DFT results

According to r2SCAN+rVV10, a parallel bilayer of MoSi2N4 in AbBcBbA AbBcBbA stacking (at -4% biaxial strain, sites lettered from the bottom, anions in capitals) (remark: not checked against measurements) has an energy relative to AbBcBbA BcCaCcB stacking of 50.63 meV per unit cell and an interlayer spacing between the facing atomic planes of 3.392 Å.